Simulation summary

r²SCAN+rVV10 gives the (0001) surface of rucklidgeite (PbBi2Te4) in R-3m (ending in Te over Bi) a surface energy of 0.15 J/m2. r²SCAN predicts that the (111) surface of Ru2FeSi in Fm-3m (ending in half a plane of Si over Ru) has a tensile surface stress averaged over directions of 1.7 N/m.